GFN1-xTB (tight binding) gives Ge₅Sn (I4̄m2) a volume of 25.5 Å³/atom.
MS2 gives CuGaCl₄ (Cmmm) a mean electron effective mass of 0.50 m_e.
HSE06@PBE gives ordered In₀.₅Ga₀.₅AlSe₃ (Cm) a calculated band gap of 2.08 eV.
PBEsol predicts that WTiSi₂ (Pmm2) (+2% biaxial strain in the (001) plane, other dimensions held) has a density of states within about 0.2 eV of the Fermi level of 0.405 states/eV per atom, a mean Fermi velocity of 5.952 10⁵ m/s, an energy relative to the unstrained cell of 15.35 meV/atom and a mean in-plane stress, positive in tension of 8.571 GPa.